atomic O on the Ru(10-11) surface, the most weakly bound atom of an adsorbed layer of 15.1 O atoms/nm² (10 per cell), with the others left on the surface, most stable site by rev-vdW-DF2 → maximum displacement of a substrate atom due to all O atoms in the supercell 0.23 Å, substrate distortion energy E_dist per cell from all oxygen atoms combined 1.19 eV
In-Zn-O in the amorphous phase (In:Zn at. ratio 2:1), In atom (bonded to 6 O; to 5 O without the defect; 3.87 Å from the defect) at interstitial H (charge -1; as H on metal; nearest metals In at 1.9 Å, In at 1.9 Å, In at 2.5 Å, In at 3.1 Å and In at 3.4 Å) by HSE06 on r2SCAN geometries (remark: such values missed their lab check, which had only other elements; a learned potential made the glass; the structure isn't a minimum in HSE06; usually not the lowest form at this charge; includes a lasting rearrangement of the glass) → ¹¹⁵In C_Q 245 MHz
Cr/Nb(110) (single adatom) by r2SCAN+rVV10 (remark: this method missed its lab check on barriers) → activation energy for adatom hopping along the easiest direction 0.200 eV
In-Ga-O in the amorphous phase (In:Ga at. ratio 1:1), O atom (bonded to 2 In and 2 Ga; 3.05 Å from the defect) at an O vacancy (charge 0; the missing O was bonded to 3 Ga; nearest metals Ga at 1.5 Å, Ga at 1.6 Å, Ga at 2.4 Å, In at 3.4 Å and Ga at 3.4 Å) by HSE06 on r2SCAN geometries (remark: such values missed their lab check; a learned potential made the glass) → ¹⁷O NMR quadrupolar coupling parameter C_Q 3.06 MHz
an O vacancy near the interface of amorphous SiO2 on β-Ga2O3(-201), 5.1 Å into the amorphous SiO2 from interface 1, total charge 0, reaction: Si-Si + a free H atom → Si• + H-Si, or a bridge of H by HISS (remark: one path at one site in one model; not checked against measurements) → initial-state total energy relative to the neutral site and atomic H in vacuum 0.17 eV, ETS − E(neutral site) − E(free H atom) 0.23 eV, E_final (ref. neutral site + isolated H atom) -1.16 eV
wurtzite CdS, space group P6₃mc (No. 186), doped with Br at 1.39% of the S sites (2.8×10^20 cm^-3), periodic array of neutral dopants, at the undoped r2SCAN+rVV10 lattice, no spin-orbit coupling by LAK on r2SCAN geometries (remark: not checked against measurements) → εF − εc for rigid undoped-host bands at matched electron concentration 0.625 eV, D(EF) for rigid bands of the pure host at matched electron density 8.5e+20 per eV per cm³
zircon-type ZrSiO4, substitutional W on the Si site (W(Si)) by r2SCAN (remark: the spin is unsure) → number of unpaired spins in charge state +2 0.0, number of unpaired spins in charge state +1 1, number of unpaired spins in charge state 0 2, number of unpaired spins in charge state -1 3, number of unpaired spins in charge state -3 1, number of unpaired spins in charge state -4 0.0
beta-gallium sesquioxide, In-Be pair (In(Ga)–Be(Ga)), charge +1, spin 1, on the Ga site with 4 O at a mean 1.84 Å and the Ga site with 6 O at a mean 2.00 Å, about C1 symmetry, nucleus: In with 6 O at 2.06 to 2.26 Å, part of the defect, 2.26 Å from the atom with the most spin by r2SCAN on HSE06 geometries → ¹¹⁵In nuclear quadrupole coupling constant 207 MHz, N↑ − N↓ in the atom's Voronoi cell -0.004 electrons